Simulation summary

Calculations on the complex formed by a C dopant on an O site and a N dopant on an O site in hafnium dioxide (HfO2) (space group Pca21, no. 29) (charge state +1, 4-fold coordinated O site, C1 symmetry) with RPBE at r2SCAN's lattice yield a bond length C-N (at the defect) of 1.339 Å.